First-principles data

| Crystal | Space group | Method | Bulk modulus [GPa] |
|---|---|---|---|
| Y2Pd2Ge (yttrium palladium germanide) | Immm | MACE-MPA-0 (machine-learned potential) | 90 |